First-principles data

We ran r2SCAN+rVV10 on Ag₃Br₂Cl₄ (space group C2/m, No. 12) and found that its electron effective mass at 19° from c* is 0.91 m_0, its electron m* (∥ b) is 3.0 m_0 and its effective electron mass at 19° to the a direction is 17 m_0. When Ca6Au2S (space group P21/c) is calculated with r²SCAN, the product of resistivity and electron mean free path along the least favourable axis is 33.4 ×10⁻¹⁶ Ω m².